DFT results

Formula, Symmetry, Case, Functional, Remark, Result
wurtzite aluminum nitride, P6₃mc, "(Nᵢ–Ga_Al) defect complex, charge -3, atom: Ga with 4 N at 1.93 to 1.97 Å, part of the defect", HSE06 ΔSCF on r²SCAN geometries, "such values missed their lab check, which had only other elements", Ga 2p core-level binding energy shift relative to substitutional Ga on the Al site in charge state 0 -1.49 eV
amorphous In-Ga-Zn oxide (In:Ga:Zn = 2:3:1), -, "Ga atom (with a share of the trapped electrons; neighbours O at 1.92, 1.92 and 1.93 Å; nearest metal Zn at 2.54 Å; 1.42 Å from the defect) at an O vacancy with one H 2.5 Å away (charge -1; as H on metal; the missing O was bonded to 2 Ga and 1 Zn; the metals nearest to the vacant site are Ga at 1.4 Å, Zn at 1.6 Å, Ga at 2.9 Å, Ga at 3.4 Å and Zn at 3.4 Å)", r²SCAN ΔSCF, "not checked against measurements; a learned potential made the glass; metals trap two of the electrons, and in HSE06 such forms are almost never as stable as charge +1; without the cell's charged background, about 0.2 eV higher per unit of positive charge", Ga 2p XPS binding energy shift vs. the mean over Ga atoms in the defect-free film -0.72 eV
amorphous InGaZnO4, -, "Ga atom (neighbours O at 1.86, 1.90 and 1.90 Å; H at 1.54 Å; nearest metal Ga at 3.16 Å; 1.54 Å from the defect) at an O vacancy with one H 2.3 Å away (charge -1; as H on metal; the missing O was bonded to 1 In and 2 Ga; the metals nearest to the vacant site are Ga at 1.5 Å, Zn at 1.6 Å, Zn at 2.3 Å, Ga at 2.5 Å and Ga at 3.0 Å)", LAK ΔSCF on r²SCAN geometries, "not checked against measurements; a learned potential made the glass; metals trap two of the electrons, and in HSE06 such forms are almost never as stable as charge +1; without the cell's charged background, about 0.2 eV higher per unit of positive charge", Ga 2p XPS binding energy shift vs. the mean over Ga atoms in the defect-free film 0.16 eV
zinc-blende gallium phosphide, -, "(V_P–Cd_Ga) defect complex, charge 0, atom: Ga with 3 P at 2.36 to 2.37 Å and 1 Cd at 3.12 Å, 2.3 Å from the defect", r²SCAN ΔSCF, "such values missed their lab check, which had only other elements; one k-point can split like atoms by about 0.3 eV; less sure, as charge may have moved towards the hole", Ga 2p binding energy shift with respect to the pristine bulk 0.03 eV; screening contribution to the Ga 2p binding-energy shift with respect to the pristine crystal -0.24 eV
Ga-Zn-O in the amorphous phase (Ga:Zn at. ratio 5:1), -, "Ga atom (neighbours O at 1.85, 1.86 and 1.88 Å; H at 1.55 Å; nearest metal Ga at 2.75 Å; 1.55 Å from the defect) at interstitial H (charge -1; as H on metal; nearest metals Ga at 1.5 Å, Ga at 2.5 Å, Ga at 2.8 Å, Ga at 2.9 Å and Ga at 2.9 Å)", HSE06 ΔSCF on r²SCAN geometries, "not checked against measurements; a learned potential made the glass; usually not the lowest form at this charge; includes a lasting rearrangement of the glass; without the cell's charged background, about 0.2 eV higher per unit of positive charge", Ga 2p XPS binding energy shift vs. the mean over Ga atoms in the defect-free film -0.35 eV
a-InGaZnO (In:Ga:Zn = 1:2:1), -, metal with a share of the trapped electrons at interstitial H (charge -1; with two electrons trapped on metals), HSE06 ΔSCF on r²SCAN geometries, "not checked against measurements; a learned potential made the glass; without the cell's charged background, about 0.2 eV higher per unit of positive charge; some sites may ionize in a larger cell; most sites include a lasting rearrangement of the glass; most sites are probably less stable than at charge +1", "mean shift in Ga 2p core-electron binding energy (ΔCEBE) across 17 sites where the atom is gallium, measured from that element's average in the defect-free film -0.51 eV; lowest Ga 2p chemical shift from the mean gallium binding energy in the defect-free film (17 sites where the atom is gallium) -1.23 eV; Ga 2p core-level binding energy shift relative to the Ga average in the defect-free film (maximum over 17 sites where the atom is Ga) 0.00 eV; mean shift in In 3d core-electron binding energy (ΔCEBE) across 27 sites where the atom is indium, measured from that element's average in the defect-free film -0.47 eV; lowest In 3d chemical shift from the mean indium binding energy in the defect-free film (27 sites where the atom is indium) -1.04 eV; In 3d core-level binding energy shift relative to the In average in the defect-free film (maximum over 27 sites where the atom is In) 0.34 eV"
amorphous In-Ga-Zn oxide (In:Ga:Zn = 1:4:1), -, "Ga atom (neighbours O at 1.83, 1.85, 1.87 and 1.91 Å; nearest metal Ga at 3.19 Å; 2.42 Å from the defect) at interstitial H (charge +1; as a hydroxyl; nearest metals Ga at 2.3 Å, Zn at 2.3 Å, Ga at 2.4 Å, Ga at 2.5 Å and In at 2.8 Å)", LAK ΔSCF on r²SCAN geometries, "not checked against measurements; a learned potential made the glass; without the cell's charged background, about 0.2 eV higher per unit of positive charge", Ga 2p XPS binding energy shift vs. the mean over Ga atoms in the defect-free film 0.53 eV
In-Ga-O in the amorphous phase (In:Ga at. ratio 2:1), -, "Ga atom (with a share of the trapped electrons; neighbours O at 1.91, 1.94 and 1.95 Å; nearest metal In at 2.72 Å; 3.99 Å from the defect) at an O vacancy holding one H (charge -1; as H on metal; the missing O was bonded to 2 In and 1 Ga; nearest metals Ga at 1.9 Å, In at 2.1 Å, In at 2.3 Å, In at 3.2 Å and Ga at 3.3 Å)", r²SCAN ΔSCF, "not checked against measurements; a learned potential made the glass; metals trap two of the electrons, and in HSE06 such forms are almost never as stable as charge +1; without the cell's charged background, about 0.2 eV higher per unit of positive charge", Ga 2p XPS binding energy shift vs. the mean over Ga atoms in the defect-free film -0.35 eV
SiO₂-covered GaN(11̄00), -, Ga atom (bonded to 1 O at 1.84 Å and 2 N at 1.85 Å; 2.0 Å from the defect's centre; 1.1 Å into the GaN from the interface) at an N vacancy (charge +3; 0.6 Å into the GaN from the interface) in a stack, HSE06 ΔSCF, atoms' shifts narrowly missed their lab check; one small model of the interface; includes a wider rearrangement of the stack; atoms move off their sites; not converged with the cell's size, ΔEB(Ga 2p) with respect to the mean EB inside the GaN without the defect 2.36 eV
a-InGaZnO (In:Ga:Zn = 1:1:2), -, metal with a share of the trapped electrons at an O vacancy (charge 0), HSE06 ΔSCF on r²SCAN geometries, not checked against measurements; a learned potential made the glass; some sites include a lasting rearrangement of the glass, "mean shift in Ga 2p core-electron binding energy (ΔCEBE) across 22 sites where the atom is gallium, measured from that element's average in the defect-free film -0.38 eV; lowest Ga 2p chemical shift from the mean gallium binding energy in the defect-free film (22 sites where the atom is gallium) -0.85 eV; Ga 2p core-level binding energy shift relative to the Ga average in the defect-free film (maximum over 22 sites where the atom is Ga) 0.15 eV; site-to-site variation (1σ) in the Ga 2p core-level shift across the 22 sites where the atom in question is Ga 0.26 eV"
amorphous InGaZnO₄ capped with amorphous SiO₂, -, Ga atom (bonded to 4 O at 1.82 to 1.95 Å; 3.2 Å from the defect's centre; 3.3 Å into the amorphous InGaZnO4 from the interface) at an O vacancy with 2 N in place of 2 O beside it (charge +2; 1.1 Å into the amorphous InGaZnO4 from the interface) in a stack, HSE06 ΔSCF, atoms' shifts narrowly missed their lab check; one small model of the interface; includes a wider rearrangement of the stack; an unsure alignment, core-level shift (CLS) of Ga 2p from its mean binding energy inside the pristine (defect-free) amorphous InGaZnO₄ 0.65 eV
amorphous Ga₂O₃, -, "Ga atom (with a share of the trapped electrons; neighbours O at 1.89, 1.90 and 1.90 Å; nearest metal Ga at 2.44 Å; 3.6 Å from the defect) at interstitial H (charge -1; as a hydroxyl; nearest metals Ga at 2.4 Å, Ga at 2.5 Å, Ga at 2.6 Å, Ga at 2.6 Å and Ga at 2.9 Å)", r²SCAN ΔSCF, "not checked against measurements; a learned potential made the glass; metals trap two of the electrons; includes a lasting rearrangement of the glass; without the cell's charged background, about 0.2 eV higher per unit of positive charge", Ga 2p XPS binding energy shift vs. the mean over Ga atoms in the defect-free film -0.06 eV
Al₂SiO₅-covered GaN(0001), -, Ga atom (bonded to 1 F at 1.84 Å and 3 N at 1.92 to 1.94 Å; bonded to the added F; 1.0 Å into the GaN from the interface at the Ga face (0001) of GaN) at a Ga dangling bond (backed by three N) with added F (charge 0; 0.2 Å into the GaN from the interface at the Ga face (0001) of GaN) in a stack, HSE06 ΔSCF, atoms' shifts narrowly missed their lab check; one small model of the interface, change in the same atom's Ga 2p binding energy on introducing the defect 0.78 eV
wurtzite gallium nitride, P6₃mc, "(Hᵢ–In_Ga) defect complex, charge -1, atom: Ga with 1 H at 1.84 Å and 4 N at 1.95 to 2.01 Å, 1.8 Å from the defect", HSE06 ΔSCF on r²SCAN geometries, "such values missed their lab check, which had only other elements", Ga 2p binding energy shift with respect to the pristine bulk -0.75 eV
HZO (HfZrO₄), Pc, "(Ti_Hf–Ga_Hf) defect complex, polar orthorhombic phase, Hf and Zr in alternate (001) planes, charge -1, atom: Ga with 6 O at 1.91 to 2.35 Å, part of the defect", r²SCAN ΔSCF, "such values missed their lab check, which had only other elements", Ga 2p core-level binding energy shift relative to substitutional Ga on the Hf site in charge state -1 0.11 eV; initial-state Ga 2p binding-energy shift with respect to the Ga_Hf defect with charge -1 0.12 eV; final-state contribution to the Ga 2p core-level shift relative to Ga on the Hf site in charge state -1 -0.01 eV
Ga-Zn-O in the amorphous phase (Ga:Zn at. ratio 2:1), -, "Ga atom (neighbours O at 1.82, 1.83, 1.84 and 2.05 Å; nearest metal Ga at 3.01 Å; 2.62 Å from the defect) at an O vacancy (charge +2; the missing O was bonded to 2 Ga and 1 Zn; nearest metals Zn at 1.8 Å, Ga at 2.1 Å, Ga at 2.6 Å, Zn at 3.0 Å and Ga at 3.3 Å)", LAK ΔSCF on r²SCAN geometries, "not checked against measurements; a learned potential made the glass; without the cell's charged background, about 0.2 eV higher per unit of positive charge", Ga 2p XPS binding energy shift vs. the mean over Ga atoms in the defect-free film 0.40 eV
Ga-Zn-O in the amorphous phase (Ga:Zn at. ratio 1:1), -, metal with a share of the trapped electrons at interstitial H (charge -1; with two electrons trapped on metals), LAK ΔSCF on r²SCAN geometries, "not checked against measurements; a learned potential made the glass; without the cell's charged background, about 0.2 eV higher per unit of positive charge; some sites may ionize in a larger cell; most sites include a lasting rearrangement of the glass", "mean shift in Ga 2p core-electron binding energy (ΔCEBE) across 38 sites where the atom is gallium, measured from that element's average in the defect-free film -0.53 eV; lowest Ga 2p chemical shift from the mean gallium binding energy in the defect-free film (38 sites where the atom is gallium) -1.10 eV; Ga 2p core-level binding energy shift relative to the Ga average in the defect-free film (maximum over 38 sites where the atom is Ga) 0.11 eV; mean shift in Zn 2p core-electron binding energy (ΔCEBE) across 27 sites where the atom is zinc, measured from that element's average in the defect-free film -0.14 eV; lowest Zn 2p chemical shift from the mean zinc binding energy in the defect-free film (27 sites where the atom is zinc) -0.80 eV; Zn 2p core-level binding energy shift relative to the Zn average in the defect-free film (maximum over 27 sites where the atom is Zn) 0.68 eV"
In-Ga-O in the amorphous phase (In:Ga at. ratio 1:5), -, "Ga atom (with a share of the trapped electrons; neighbours O at 1.88, 1.91 and 1.93 Å; nearest metal In at 2.66 Å; 1.38 Å from the defect) at an O vacancy (charge 0; the missing O was bonded to 1 In and 2 Ga; nearest metals Ga at 1.4 Å, In at 2.0 Å, Ga at 2.7 Å, Ga at 2.9 Å and Ga at 3.3 Å)", HSE06 ΔSCF on r²SCAN geometries, not checked against measurements; a learned potential made the glass, Ga 2p XPS binding energy shift vs. the mean over Ga atoms in the defect-free film -0.53 eV
a-InGaZnO (In:Ga:Zn = 10:1:1), -, "Ga atom (with a share of the trapped electrons; neighbours O at 1.89, 1.94, 1.98 and 2.06 Å; nearest metal In at 2.71 Å; 2.72 Å from the defect) at an O vacancy holding one H (charge -1; as H on metal; the missing O was bonded to 4 In; nearest metals In at 2.0 Å, In at 2.5 Å, In at 2.5 Å, Ga at 2.7 Å and In at 3.2 Å)", HSE06 ΔSCF on r²SCAN geometries, "not checked against measurements; a learned potential made the glass; it may ionize in a larger cell; metals trap two of the electrons, and in HSE06 such forms are almost never as stable as charge +1; includes a lasting rearrangement of the glass; without the cell's charged background, about 0.2 eV higher per unit of positive charge", Ga 2p XPS binding energy shift vs. the mean over Ga atoms in the defect-free film -0.40 eV
Al₂O₃-covered Al₀.₂₅Ga₀.₇₅N(0001), -, Ga atom (bonded to 3 N at 1.92 to 1.95 Å and 1 S at 2.26 Å; bonded to the added S; 1.7 Å into the Al0.25Ga0.75N from the interface at the N face (000-1) of Al0.25Ga0.75N) at an N dangling bond (backed by two Ga and one Al) with S in place of the N (charge 0; 0.6 Å into the Al0.25Ga0.75N from the interface at the N face (000-1) of Al0.25Ga0.75N) in a stack, PBEsol ΔSCF on HSE06 geometries, atoms' shifts narrowly missed their lab check; one small model of the interface; the glass has partly ordered, "ΔEB(Ga 2p) with respect to the mean EB inside the Al₀.₂₅Ga₀.₇₅N without the defect 0.24 eV; initial-state component of the Ga 2p binding-energy shift, referenced to the average peak position inside the pristine Al₀.₂₅Ga₀.₇₅N 0.34 eV; Ga 2p final-state shift vs. the average peak position in the interior of the pristine Al₀.₂₅Ga₀.₇₅N -0.10 eV"
a-InGaZnO (In:Ga:Zn = 2:1:1), -, "Ga atom (neighbours O at 1.82, 1.88, 1.91 and 1.94 Å; nearest metal Zn at 2.89 Å; 2.55 Å from the defect) at interstitial H (charge +1; as a hydroxyl; nearest metals In at 2.5 Å, In at 2.5 Å, Ga at 2.5 Å, Ga at 2.5 Å and In at 2.9 Å)", r²SCAN ΔSCF, "not checked against measurements; a learned potential made the glass; without the cell's charged background, about 0.2 eV higher per unit of positive charge", Ga 2p XPS binding energy shift vs. the mean over Ga atoms in the defect-free film 0.78 eV
Al₀.₂₅Ga₀.₇₅N capped with Si₃N₄ on its polar surfaces, -, Ga atom (bonded to 1 H at 1.55 Å and 3 N at 1.98 to 1.99 Å; bonded to the added H; 0.7 Å into the Al0.25Ga0.75N from the interface at the metal face (0001) of Al0.25Ga0.75N) at interstitial H (charge -1; 0.9 Å into the amorphous Si3N4 from the interface at the metal face (0001) of Al0.25Ga0.75N) in a stack, HSE06 ΔSCF, atoms' shifts narrowly missed their lab check; one small model of the interface; a bond of the stack has broken, ΔEB(Ga 2p) with respect to the mean EB inside the Al₀.₂₅Ga₀.₇₅N without the defect -0.82 eV
zincite (zinc oxide), -, "(Ga_Zn–Cu_Zn) defect complex, charge 0, atom: Ga with 4 O at 1.83 to 1.89 Å, part of the defect", HSE06 ΔSCF on r²SCAN geometries, "such values missed their lab check, which had only other elements", Ga 2p core-level binding energy shift relative to substitutional Ga on the Zn site in charge state +1 -0.63 eV
a-InGaZnO (In:Ga:Zn = 2:1:3), -, "Ga atom (neighbours O at 1.81, 1.85, 1.87 and 1.88 Å; nearest metal Zn at 2.88 Å), quenched structure 4, no defects", LAK ΔSCF on r²SCAN geometries, not checked against measurements; a learned potential made the glass, Ga 2p XPS binding energy shift vs. the mean over Ga atoms in the defect-free film -0.21 eV
Ga-Zn-O in the amorphous phase (Ga:Zn at. ratio 1:2), -, "Ga atom (neighbours O at 1.79, 1.80, 1.85 and 1.87 Å; nearest metal Zn at 3.21 Å; 2.52 Å from the defect) at interstitial H (charge +1; as a hydroxyl; nearest metals Zn at 2.5 Å, Ga at 2.5 Å, Zn at 2.6 Å, Zn at 2.9 Å and Zn at 3.1 Å)", LAK ΔSCF on r²SCAN geometries, "not checked against measurements; a learned potential made the glass; without the cell's charged background, about 0.2 eV higher per unit of positive charge", Ga 2p XPS binding energy shift vs. the mean over Ga atoms in the defect-free film 0.09 eV
coherent epitaxial film of Al₀.₂₅Ga₀.₇₅N on the (0001) surface of GaN, -, Ga atom (bonded to 1 H at 1.83 Å and 4 N at 1.97 to 2.02 Å; bonded to the added H; 3.5 Å into the GaN from the interface at the Ga face (0001) of GaN) at interstitial H (charge -1; 2.9 Å into the GaN from the interface at the Ga face (0001) of GaN) in a stack, HSE06 ΔSCF, atoms' shifts narrowly missed their lab check; one small model of the interface; the alloy is an ordered stand-in, ΔEB(Ga 2p) with respect to the mean EB inside the GaN without the defect -0.68 eV
amorphous In-Ga-Zn oxide (In:Ga:Zn = 3:1:2), -, "Ga atom (with a share of the trapped electrons; neighbours O at 1.87, 1.88 and 1.98 Å; nearest metal In at 2.64 Å; 1.83 Å from the defect) at an O vacancy (charge 0; the missing O was bonded to 2 In, 1 Ga and 1 Zn; nearest metals In at 1.7 Å, Ga at 1.8 Å, In at 2.7 Å, Zn at 2.7 Å and Ga at 3.6 Å)", HSE06 ΔSCF on r²SCAN geometries, not checked against measurements; a learned potential made the glass, Ga 2p XPS binding energy shift vs. the mean over Ga atoms in the defect-free film -0.52 eV
amorphous In-Ga-Zn oxide (In:Ga:Zn = 3:2:1), -, metal atom (of those within 4 Å) whose 1s level changes most at interstitial H (charge +1), HSE06 ΔSCF on r²SCAN geometries, "not checked against measurements; a learned potential made the glass; without the cell's charged background, about 0.2 eV higher per unit of positive charge; some sites include a lasting rearrangement of the glass", "mean shift in Ga 2p core-electron binding energy (ΔCEBE) across 16 sites where the atom is gallium, measured from that element's average in the defect-free film 0.19 eV; lowest Ga 2p chemical shift from the mean gallium binding energy in the defect-free film (16 sites where the atom is gallium) -0.40 eV; Ga 2p core-level binding energy shift relative to the Ga average in the defect-free film (maximum over 16 sites where the atom is Ga) 0.68 eV; Ga 2p XPS binding-energy shift from the element's average in the defect-free film (mean over the 12 sites 4-fold coordinated by O) 0.22 eV; Ga 2p XPS binding-energy shift from the element's average in the defect-free film (mean over the 4 sites 5-fold coordinated by O) 0.11 eV; mean shift in In 3d core-electron binding energy (ΔCEBE) across 12 sites where the atom is indium, measured from that element's average in the defect-free film 0.23 eV"
amorphous Al2O3 on amorphous In3GaZn2O8, -, Ga atom (bonded to 4 O at 1.85 to 1.92 Å; 4.8 Å from the defect's centre; 1.2 Å into the amorphous In3GaZn2O8 from the interface) at an O vacancy with added H (charge +3; 1.2 Å into the amorphous In3GaZn2O8 from the interface) in a stack, r²SCAN ΔSCF on HSE06 geometries, atoms' shifts narrowly missed their lab check; one small model of the interface; includes a wider rearrangement of the stack; atoms move off their sites; the passivant doesn't stay bonded at the defect, core-level shift (CLS) of Ga 2p from its mean binding energy inside the pristine (defect-free) amorphous In₃GaZn₂O₈ 0.63 eV
Al₂O₃-covered GaN(0001), -, Ga atom (bonded to 4 N at 1.91 to 2.05 Å; 3.2 Å from the defect's centre; 4.3 Å into the GaN from the interface at the N face (000-1) of GaN) at a Ga vacancy (charge +3; 4.2 Å into the GaN from the interface at the N face (000-1) of GaN) in a stack, PBEsol ΔSCF on HSE06 geometries, atoms' shifts narrowly missed their lab check; one small model of the interface; the glass has partly ordered; atoms move off their sites; not converged with the cell's size, "change in the same atom's Ga 2p binding energy on introducing the defect 0.77 eV; Ga 2p core-level shift in the initial-state approximation, with respect to the same atom in the absence of the defect 0.85 eV"
4H-silicon carbide, -, "(S_C–Ga_Si) defect complex, 4H polytype, charge +1, on the Si site with 4 C at 1.89 to 1.90 Å and the C site with 4 Si at 1.89 Å, atom: Ga with 3 C at 1.94 to 1.95 Å and 1 S at 2.27 Å, part of the defect", HSE06 ΔSCF on r²SCAN geometries, "such values missed their lab check, which had only other elements", Ga 2p core-level binding energy shift relative to substitutional Ga on the Si site in charge state -1 1.41 eV